Computed values

ZrO₂ (polar orthorhombic Pca2₁) doped with Y on 12.5% of the cation sublattice and charge-balanced by vacancies on 3.12% of O sites, (001) film at -2% biaxial strain, one quasi-random Zr28Y4O62 cell, single domain, axis 1 the long one and 3 along the polarization as counted from fluorite
functional: r2SCAN meta-GGA
remark: not checked against measurements; a more distorted form of the stress-free polar phase is lower; linear only in small strains
elastic constant C11: 351 GPa
elastic constant C22: 380 GPa
elastic constant C33: 408 GPa
elastic constant C23: 154 GPa
elastic constant C13: 121 GPa
elastic constant C12: 186 GPa

protonolysis reaction WO(OH)F₃(g) + H₂O(g) → WO(OH)₂F₂(g) + HF(g)
functional: transition-state theory with Eckart tunneling on r²SCAN-D4//ωB97X-D3(BJ)
remark: the same calculation in ωB97M-V missed its lab check on rates
log10 of the rate constant in cm³ molecule⁻¹ s⁻¹ (100 °C, high-pressure limit): -14.5
log10 of the rate constant in cm³ molecule⁻¹ s⁻¹ (200 °C, high-pressure limit): -14.4
log10 of the rate constant in cm³ molecule⁻¹ s⁻¹ (300 °C, high-pressure limit): -14.4
log10 of the rate constant in cm³ molecule⁻¹ s⁻¹ (400 °C, high-pressure limit): -14.4

cobalt disilicide in Fm3̄m, randomly located carbon interstitial defects (C_i), 12.1 per 100 lattice sites, begun on the site that a DFT search chose, begun with parallel moments
functional: r²SCAN on PBEsol geometries
remark: the interstitials may not be on their most stable site; many defects may have changed form on relaxing; some light atoms bonded to each other; not fully relaxed; this functional tends to overestimate metals' moments
density of states at the Fermi level: 0.25 states/(eV atom)

hydroxylated monoclinic-phase ZrO₂(1̄11) at 4.5 bridging OH per nm², reaction O-H* + Ti(OiPr)4 → O-Ti(OiPr)3* + iPrOH (first ligand exchange), 1.33 nm² cell
functional: r²SCAN+rVV10
remark: includes a rearrangement of the surface
zero-point correction to the adsorption energy before reaction: -0.01 eV

amorphous mixed oxide of indium, gallium and zinc in the atomic proportions 3:2:1, Zn atom (bonded to 4 O; 3.11 Å from the defect) at interstitial H (charge +1; as a hydroxyl; nearest metals In at 2.6 Å, In at 2.7 Å, In at 2.7 Å, Ga at 2.8 Å and In at 3.0 Å)
functional: r2SCAN meta-GGA
remark: not checked against measurements; a learned potential made the glass; without the cell's charged background, about 0.2 eV higher per unit of positive charge; with the core hole its sign may differ
initial-state Zn 1s binding-energy shift (relative to its element's mean in the defect-free film): -0.61 eV
initial-state Zn 1s binding-energy shift (relative to the same atom without the defect): 0.12 eV

elementary step CH₃CH₂OH* → CH₃CHOH* + H* on Cl-covered Mo(110) with 8.9 preadsorbed Cl atoms per nm², 1.12 nm² cell
functional: harmonic transition-state theory on optB88-vdW//rev-vdW-DF2
remark: the same calculation in rev-vdW-DF2 missed its lab check on clean surfaces' barriers; the layer rearranges into a higher form than its reference, and a lower one may exist; only an estimate, as no saddle converged
log10 of the forward rate constant in s⁻¹ (200 °C): -3.7
log10 of the forward rate constant in s⁻¹ (300 °C): -1.3
log10 of the forward rate constant in s⁻¹ (400 °C): 0.4
log10 of the reaction probability per collision from the gas (300 °C, if the layer doesn't block it): -14.0

cubic yttrium(III) oxide in Ia3̄, Bi(Y), on the Y site with 6 O neighbours at a mean 2.28 Å, net spin 0 μB at charge -2 and 1 μB at charge -3, in a metastable form at charge -3
functional: HISS
remark: one charge is never the lowest (negative U); the host itself traps this carrier about as well; this method missed its lab check
transition level above valence band (-2/-3): 6.38 eV
transition level below conduction band (-2/-3): 0.04 eV

grain-boundary diffusion of Ru in the fcc Ir Σ5 (001) twist boundary
functional: r2SCAN meta-GGA
remark: this method missed its lab check
activation energy including any defect formation (along [310]): 2.74 eV
activation energy including any defect formation (along [-130]): 2.76 eV

Sn at the Σ7 (321)[-111] symmetric tilt grain boundary in fcc Rh, 1.23 solute atoms per nm²
functional: DFT (PBEsol)
remark: the same calculation in r2SCAN missed its lab check
segregation energy from its most stable site in bulk Rh (negative if bound) (most stable site): -0.36 eV

bare w-ZnO(101̄0), ordered monolayer of the carboxylic acid C5H10O2 (R-COOH → RCOO* + H*, R = butyl, H* on a surface anion), 3.98 molecules per nm², 2 per cell
functional: rev-vdW-DF2
number of gauche bonds in the tails: 0 per cell
mean number of bonds to the surface: 1.5 per molecule
mean bond length from the molecule's O to the surface's Zn: 1.98 Å

Ge-Si bond breaking by HF(aq) in SiGe modeled as a Ge(SiH₃)(OH)₂-SiH₃ cluster, 4 further explicit waters, etchant at 1 mol/L, direct path with no adduct
functional: LC-ωPBE-D3(BJ)/SMD//B3LYP-D4
remark: this method missed its lab check; ωB97M-V's barriers for Ge and SiGe are far above those from measured etch rates
Gibbs energy barrier at 25 °C (largest rise from the reactants or any minimum reached first): 162.8 kJ/mol
log10 of the Eyring rate per bond in s⁻¹ (25 °C, 1 mol/L of etchant): -15.7

bare Ge(100), with buckled dimers (p(2×2)), Cl atom (bonded to Ta; Cl-Ta 2.33 Å; one of 3 alike) of intact adsorbed TaCl5, coverage 0.78 per nm²
functional: PBEsol ΔSCF on r²SCAN+rVV10 geometries
remark: not checked against measurements; less sure, as electrons probably drifted into a level that the hole pulls down
core-level Cl 2p3/2 binding-energy shift (relative to Cl bonded to Ta in gaseous TaCl5, a mean over 5 such atoms): -2.21 eV

V_N near the interfaces of SiO₂ on polar-terminated GaN, 0.7 Å into the GaN from interface 2, the N face, (000-1), of GaN against SiO2, total charge +1, reaction: among the atoms of the N vacancy + H2, a step that breaks Ga-H and Si-H and forms Ga-H and Si-H
functional: r2SCAN meta-GGA
remark: one path at one site in one model; the products have a lower arrangement; not checked against measurements
reaction energy (final less initial state): 0.46 eV

reaction Ti(N(CH3)2)2Cl2* → Ti(N(CH3)2)2Cl* + Cl* on Si-terminated C54-TiSi2(111) precovered with 8.8 Cl per nm², 1.36 nm² cell
functional: optB88-vdW//rev-vdW-DF2
remark: the same calculation in rev-vdW-DF2 missed its lab check on clean surfaces' barriers; the barrier may be too high, as the path starts above the reactants' lowest state; the saddle has no imaginary mode on a rigid slab; the surface itself rearranges; counts from the reactant's rearranged layer; the top may be too high, as its layer is in a higher form than the reactant's; the search may have missed a lower arrangement of the layer; may include a further rebuilding of the surface; it binds differently on the clean surface
energy of the transition state less that on the clean surface, both relative to the gas: 2.01 eV

clean rutile TiO₂(110) surface, ligand transfer O* + BF3 → O-BF2* + F*, which hands F to a top Ti atom (originally bonded to 5 O), 1.15 nm² cell
functional: rev-vdW-DF2//r²SCAN+rVV10
remark: not checked against measurements; sensitive to the slab's thickness
adsorption energy before reaction (negative if bound): -0.80 eV
reaction energy (from the separated reactants to the product): -1.27 eV
reaction energy (from the separated reactants to the product, at the best site found): -1.31 eV

cubic gallium(III) phosphide, vanadium substituting for Ga, net spin 2 μB at charge 0 and 3 μB at charge -1
functional: DD-r²SCAN
remark: such barriers missed their lab check, and real ones can be far lower
Marcus capture barrier (electron capture at charge 0): 0.36 eV

Al7 B1 N8 in Cm, Fe(B), an ordered alloy
functional: DD-RSH-CAM
remark: this method missed its lab check
highest stable charge: 1 e

niobium disilicide in P6₂22, Hf diffusing by the vacancy mechanism, on Nb's site, paired with a vacancy of Nb, rich limits set by the pure elements or spontaneous vacancies, ignoring other compounds
functional: r2SCAN meta-GGA
remark: this method missed its lab check; an upper bound; diffusion in real samples may be far faster
activation energy of diffusion with equilibrium vacancies (Nb-rich): 8.75 eV
activation energy of diffusion with equilibrium vacancies (Si-rich): 7.14 eV

zinc-blende aluminium phosphide in F4̄3m, Cu(Al)
functional: DD-RSH-CAM
distance from the Cu atom to its nearest neighbour, P (charge 0): 2.33 Å
displacement of the Cu atom from the lattice site (charge 0): 0.13 Å
distance from the Cu atom to its nearest neighbour, P (charge -1): 2.37 Å
displacement of the Cu atom from the lattice site (charge -1): 0.01 Å
distance from the Cu atom to its nearest neighbour, P (charge -2): 2.33 Å
displacement of the Cu atom from the lattice site (charge -2): 0.01 Å

indium zinc oxide (amorphous, 1 In per 2 Zn), Zn atom (bonded to 4 O; 3.67 Å from the defect) at an O vacancy holding one H (charge +1; as H on metal; the missing O was bonded to 1 In and 3 Zn; nearest metals Zn at 1.7 Å, Zn at 2.0 Å, Zn at 2.3 Å, In at 2.8 Å and In at 3.1 Å)
functional: HSE06 on r²SCAN geometries
remark: such values missed their lab check; a learned potential made the glass; includes a lasting rearrangement of the glass
quadrupole coupling C_Q of ⁶⁷Zn: -14.1 MHz

indium gallium oxide (amorphous, 1 In per 5 Ga), O atom (neighbours Ga at 1.81 Å (which has 4 O), Ga at 1.82 Å (4 O), In at 2.13 Å (6 O)), defect-free, quenched sample 4, 1 eV broadening, energy scale calibrated to ZnO's measured peak
functional: LAK with a full core hole on r²SCAN geometries
remark: not checked against measurements; a learned potential made the glass
peak cross-section of the O K-edge absorption (1st of 3 peaks): 0.99 Mb
peak cross-section of the O K-edge absorption (2nd of 3 peaks): 0.98 Mb
peak cross-section of the O K-edge absorption (3rd of 3 peaks): 0.35 Mb

ruthenium monosilicide in Pm3̄m, Y(Si)
functional: PBEsol on r²SCAN geometries
remark: not checked against measurements
solution energy (against bulk Y and bulk Si): 1.10 eV

breaking of the Si–O bond (Si(OH)₂-O in ring Si(OH)₂O(SiH₂O)₃, cluster model of SiO₂) by H₃PO₄ and H₃O⁺ in aqueous solution, 3 further explicit waters, etchant at 1 mol/L, its parts already together, associative path
functional: PBE0-D3(BJ)/SMD//B3LYP-D4
remark: this method missed its lab check; the change with temperature is unreliable
log10 of the Eyring rate per bond in s⁻¹ (80 °C, 1 mol/L of preassociated etchant): 0.8
log10 of the Eyring rate per bond in s⁻¹ (160 °C, 1 mol/L of preassociated etchant): 0.8

gas-phase ligand-exchange reaction Sc(CH₃)₂Cl + Al(CH₃)₃ → Sc(CH₃)₃ + Al(CH₃)₂Cl
functional: PW6B95-D3(BJ)//ωB97X-D3(BJ)
remark: not checked against measurements
reaction enthalpy at 298 K: 66.7 kJ/mol